Simulation summary

Fe1 Ni1, (110) film, parent-cubic {100} orientation, thickness of about 9 Å, with replacement of the outermost iron by manganese
functional: optB86b-vdW
net magnetic moment: 1.9 μB per atom

Ba2CaOsO6 (Fm-3m), (110) surface, 11.9 Å film
functional: DFT (PBE)
remark: doubtful
net magnetic moment: 0.2 μB per atom